First-principles data

* L21 MnFe$_2$Si: DFT (LDA) DOS near E$_F$ (about ±0.2 eV) 1.009 states/eV per atom, Fermi velocity averaged over the Fermi surface 1.377 10⁵ m/s, near-E$_F$ spin polarization 95.51 %, maximum local spin moment 2.319 μB, spin-orbit-induced magnetic anisotropy energy (positive for an easy axis) 0.000 meV per atom, MCA energy density (+ easy axis, − easy plane) 0.000 MJ/m³
* W$_5$Ta (space group P4/mmm): rMS-RPBEl DOS near E$_F$ (about ±0.2 eV) 0.394 states/eV per atom
* InTe (space group Fm-3m), -1% uniaxial strain along [110]: DFT (LDA) DOS near E$_F$ (about ±0.2 eV) 0.433 states/eV per atom, Fermi velocity averaged over the Fermi surface 10.69 10⁵ m/s, E(ε) − E(0) 0.467 meV per atom, σ$_{uniaxial}$ (tensile > 0) -0.518 GPa
* LaAuZn2Si (space group Imm2), -2.4% uniaxial strain along [100]: DFT-PBEsol DOS near E$_F$ (about ±0.2 eV) 0.349 states/eV per atom, E(ε) − E(0) 3.124 meV per atom, σ$_{uniaxial}$ (tensile > 0) -2.402 GPa
* L11 PtCu (space group R-3m): DFT (r2SCAN) DOS near E$_F$ (about ±0.2 eV) 0.389 states/eV per atom, Fermi velocity averaged over the Fermi surface 7.999 10⁵ m/s, shear modulus (VRH average) 84.27 GPa, aggregate Young's modulus Y (VRH) 224.1 GPa, single-crystal elastic constant C11 382.9 GPa, single-crystal elastic constant C12 153.0 GPa
* Ti$_6$CuTe$_2$ (space group P-62m), in the unit cell of Zr$_6$CuTe$_2$: DFT (LDA) DOS near E$_F$ (about ±0.2 eV) 1.123 states/eV per atom
* La$_2$MnPd$_3$P$_4$ (space group P-4m2): DFT (LDA) (remark: not the ground state) DOS near E$_F$ (about ±0.2 eV) 0.512 states/eV per atom, near-E$_F$ spin polarization -37.17 %, maximum local spin moment 2.762 μB
* W3Ge (space group Pm-3n): DFT-PBEsol DOS near E$_F$ (about ±0.2 eV) 0.464 states/eV per atom, shear modulus (VRH average) 131.9 GPa, aggregate Young's modulus Y (VRH) 342.7 GPa, single-crystal elastic constant C11 517.0 GPa, single-crystal elastic constant C12 167.6 GPa, single-crystal elastic constant C44 109.2 GPa
* Fe$_2$Rh$_3$Pt$_2$Ni (space group Pmm2): DFT-PBEsol (remark: doubtful) DOS near E$_F$ (about ±0.2 eV) 1.399 states/eV per atom
* HfPd$_2$In (space group P4/mmm), +1.5% strain along [100], no Poisson relaxation: LDA (VWN) DOS near E$_F$ (about ±0.2 eV) 0.522 states/eV per atom, Fermi velocity averaged over the Fermi surface 4.042 10⁵ m/s
* HfTi$_5$Si$_4$ (space group P4/m): HSE03 DOS near E$_F$ (about ±0.2 eV) 0.600 states/eV per atom
* TiRu$_2$Al$_5$ (space group Cm): r2SCAN+rVV10 DOS near E$_F$ (about ±0.2 eV) 0.531 states/eV per atom
* Co$_3$SiGe$_2$ (space group P-3m1): MS1 DOS near E$_F$ (about ±0.2 eV) 0.206 states/eV per atom, near-E$_F$ spin polarization 28.46 %, maximum local spin moment 0.948 μB
* W2ReS4Se2 (space group Cm, monoclinic): BEEF-vdW DOS near E$_F$ (about ±0.2 eV) 0.535 states/eV per atom
* PbHgZnTe$_3$ (space group I4mm), at 3 GPa: DFT (r2SCAN) DOS near E$_F$ (about ±0.2 eV) 0.432 states/eV per atom
* Mg2Sc2Pt3 (space group R-3m), +3% biaxial strain in the (0001) plane, other dimensions held: SCAN+rVV10 DOS near E$_F$ (about ±0.2 eV) 0.557 states/eV per atom, E(ε) − E(0) 26.49 meV per atom, average in-plane stress (σ$_{xx}$ + σ$_{yy}$)/2 (tensile > 0) 7.727 GPa
* NiCu6 (space group C2/m), -1.5% uniaxial strain along [010]: HSE12 DOS near E$_F$ (about ±0.2 eV) 0.262 states/eV per atom, E(ε) − E(0) 0.806 meV per atom, σ$_{uniaxial}$ (tensile > 0) -1.568 GPa
* L12 VPd$_3$, uniaxial strain ε = +1.5% along [001]: BEEF-vdW DOS near E$_F$ (about ±0.2 eV) 1.294 states/eV per atom, near-E$_F$ spin polarization 83.89 %, maximum local spin moment 1.527 μB, E(ε) − E(0) 1.450 meV per atom, σ$_{uniaxial}$ (tensile > 0) 2.022 GPa
* NiRu$_7$ (space group P-6m2), biaxially strained by -0.5% in the (10-10) plane: DFT (LDA) DOS near E$_F$ (about ±0.2 eV) 1.113 states/eV per atom
* Sc$_4$IrPt$_2$Zn (space group R-3m): BEEF-vdW DOS near E$_F$ (about ±0.2 eV) 0.622 states/eV per atom
* NbC (space group P-6m2): TPSS DOS near E$_F$ (about ±0.2 eV) 0.865 states/eV per atom, Fermi velocity averaged over the Fermi surface 3.550 10⁵ m/s
* BaMoSe$_3$ (space group P6$_3$/mmc), at 2 GPa: MS1 DOS near E$_F$ (about ±0.2 eV) 0.389 states/eV per atom, near-E$_F$ spin polarization 64.83 %, maximum local spin moment 1.323 μB
* Ir$_2$Mo$_2$Si$_3$Ge (space group P4mm): vdW-DF-cx DOS near E$_F$ (about ±0.2 eV) 0.661 states/eV per atom
* Ti2IrPtNi2Al2 (space group P-4m2): SOGGA DOS near E$_F$ (about ±0.2 eV) 0.824 states/eV per atom
* HfTiCu (space group P4/nmm), +0.75% biaxial strain in the (110) plane: OFR2 DOS near E$_F$ (about ±0.2 eV) 0.545 states/eV per atom
* Ru2NiAl (space group Fm-3m): optPBE-vdW DOS near E$_F$ (about ±0.2 eV) 1.193 states/eV per atom, Fermi velocity averaged over the Fermi surface 2.619 10⁵ m/s, shear modulus (VRH average) 93.16 GPa, aggregate Young's modulus Y (VRH) 244.5 GPa, single-crystal elastic constant C11 273.0 GPa, single-crystal elastic constant C12 189.4 GPa
* La2Sc2HfZrPt4 (space group C222): DFT-PBEsol DOS near E$_F$ (about ±0.2 eV) 0.791 states/eV per atom, shear modulus (VRH average) 29.21 GPa, aggregate Young's modulus Y (VRH) 80.84 GPa, Hill-averaged Poisson ratio 0.384, isotropic aggregate V$_P$ 3.836 km/s, S-wave velocity of the polycrystalline material 1.667 km/s
* Zr$_2$RuPt$_3$Si$_4$ (space group P-4m2), at 20 GPa: r2SCAN+rVV10 DOS near E$_F$ (about ±0.2 eV) 0.317 states/eV per atom
* AuInSe$_2$ (space group R-3m): vdW-DF2 DOS near E$_F$ (about ±0.2 eV) 0.215 states/eV per atom, Fermi velocity averaged over the Fermi surface 2.953 10⁵ m/s
* Mo$_4$Cu$_3$Ni$_3$ (space group P3m1), in the unit cell of Mo$_4$Ru$_3$Ni$_3$: optPBE-vdW DOS near E$_F$ (about ±0.2 eV) 0.880 states/eV per atom, maximum local spin moment 0.001 μB
* Sr$_2$RhNiSi$_2$ (space group P-4m2): DFT (r2SCAN) DOS near E$_F$ (about ±0.2 eV) 0.631 states/eV per atom
* Ti$_2$MoGe$_6$ (space group C222), biaxially strained by -1% in the (001) plane: r2SCAN+SOC DOS near E$_F$ (about ±0.2 eV) 0.311 states/eV per atom, E(ε) − E(0) 3.161 meV per atom, average in-plane stress (σ$_{xx}$ + σ$_{yy}$)/2 (tensile > 0) -3.395 GPa